First-principles data

Calculations on the gas-phase ion-pair formation e⁻ + SnMe3(CH2Ph) → SnMe2(CH2Ph)⁺ + CH3⁻ + e⁻ with r2SCAN-D4//ωB97X-D3(BJ) (remark: not checked against measurements) yield a thermochemical threshold at 0 K of 8.87 eV.

Calculations on the reaction N-H* + MoO2Cl2 → N-MoO2Cl* + HCl at a full inhibitor layer of trichloro(propyl)silane (bound by Si(nPr)Cl3 + H* → SiC3H7Cl2* + HCl; 2.6 per nm²), less one molecule per cell, on amorphous Si3N4 with 4.3×10¹⁴ cm⁻² NH2 and 4.3×10¹⁴ cm⁻² NH (1.16 nm² slab cell, gas phase at 10 Pa) with transition-state theory on r2SCAN+rVV10 (remark: not checked against measurements; from a constrained structure, not a true saddle; its edge-sharing tetrahedra may be unusually reactive; one patch of a glass that a learned potential made; the slab has a lower form; with estimated vibrations) yield an Arrhenius activation energy for reaction from the adsorbed state (400 °C) of 0.90 eV, a log10(A / s⁻¹) for the reaction from the adsorbed state at 400 °C of 12.4, a lg(k/s⁻¹) for the reaction starting from the adsorbed state, 400 °C of 5.6 and a log10 γ (γ = reaction probability per collision) at 400 °C of -7.3.